DFT-r2SCAN predicts that LiSmSn2 (No. 63) has a density ρ of 6.86 g/cm3, an energy relative to the most stable decomposition products of 52 meV/atom and a DOS at EF of 0.29 per eV per atom.
r2SCAN+U predicts that Li5V4O9 (No. 8) has a density ρ of 4.09 g/cm3.
r2SCAN+rVV10 predicts that TlCl (P63/mmc) has a density ρ of 5.02 g/cm3 and an atomisation energy per atom of 2.91 eV per atom. Experimentally, TlCl (Pm-3m) has a cohesive energy of 2.6 eV per atom. Experimentally, TlCl (cubic, Pm-3m) has a density of 7 g/cm³ (293 K).
r2SCAN+rVV10 gives PbGeTe2 (No. 160) a density ρ of 7.29 g/cm3, an energy relative to the most stable decomposition products of 47 meV/atom and an atomisation energy per atom of 3.27 eV per atom.